Computed values

monoclinic ZnMn4FeN6 [C2/m]
functional: r²SCAN
compression modulus: 222 GPa

hexagonal LiVSe2 [P63/mmc]
functional: r²SCAN
net spin moment: 0.00 μB per atom